Computed values

- BaCa$_{2}$Cu in P4/mmm, #123: DFT-r2SCAN calculated electronic band gap 0.00 eV
- RbNa$_{2}$Np$_{2}$O$_{7}$ in I4/mmm, #139: DFT-r2SCAN calculated electronic band gap 0.60 eV